{"formula": "bare TiN(100)", "case": "MoCl5 adsorbed on a full inhibitor layer of benzenethiol (bound by PhSH → C6H5S* + ½ H2; 2.8 per nm²), 1.78 nm² cell", "xc": "r2SCAN+rVV10", "remark": "not checked against measurements", "adsorption energy for molecular (undissociated) adsorption, negative if favorable [eV]": -3.14}
{"formula": "amorphous HfO2 with 6.7 OH per nm²", "case": "diethylzinc adsorbed on a full inhibitor layer of butanethiol (bound by BuSH + OH* → C4H9S* + H2O; 3.3 per nm²), less one molecule per cell,, 1.19 nm² cell", "xc": "rev-vdW-DF2//r2SCAN+rVV10", "remark": "not checked against measurements; one patch of a glass that a learned potential made", "adsorption energy for molecular (undissociated) adsorption, negative if favorable [eV]": -0.55}